Computed values

r²SCAN+rVV10 gives trigonal Pb₂As (lead arsenide) [#164] a net magnetization of 0.0 μB per atom. r²SCAN gives rhombohedral C1 F1 La2 [#166] a net magnetization of 0.0 μB per atom. r²SCAN gives calcite-type FeBO₃ [#167] a net magnetization of 0.0 μB per atom. r²SCAN predicts that tetragonal Ca2 Co1 O7 Si2 [#113] has a net magnetization of 0.0 μB per atom.